Calculated properties

We ran DFT-PBE on monoclinic ordered In0.5Ga0.25Al0.25N in Cm and found that its volume is 13.5 Å³/atom.
When trigonal Ga2CO in P3m1 is calculated with DFT-PBEsol, the density of states within about 0.2 eV of the Fermi level is 0.132 states/eV per atom.
We ran DFT-PBEsol on trigonal Sc3Al2InN6 in P31m (in the Ga3Al2InN6 lattice) and found that its mean electron effective mass is 0.36 m_e.
We ran DFT (r2SCAN) on hexagonal ordered In0.5Ga0.5S in P-6m2 (remark: doubtful: it includes the strain energy of another functional's geometry) and found that its formation energy is -0.73 eV/atom.
We ran SCAN on tetragonal Sr2Mn2O5 in P4/mmm (initialized in the P4/mmm phase) (remark: not the ground state) and found that its net magnetic moment is 0.76 μB/atom.
We ran DFT (LDA) on GeSiO4 in C2221 and found that its volume is 13.2 Å³/atom.
We ran PET-MAD-S 1.6 (machine-learned potential) on orthorhombic ordered Zr0.5Ti0.5O2 in Cmmm ((100)-plane biaxial strain: +1.6%) and found that its volume is 11.9 Å³/atom.
We ran DFT (LDA) on PdPt3Si4 in Amm2 and found that its density of states within about 0.2 eV of the Fermi level is 0.143 states/eV per atom.